hydroxylated α-cristobalite SiO₂(101) (single silanols, 4.9 OH/nm²), C atom (in a molecule with no bond to the surface; bonded to 3 H and C; one of 2 alike) of intact adsorbed acetylacetone (enol), coverage 0.61 per nm²
functional: r2SCAN+rVV10
shortest bond length C-H: 1.09 Å
longest bond length C-H: 1.10 Å
bond length C-C: 1.49 Å
height above the adsorbate-free surface's top heavy atom: 1.3 Å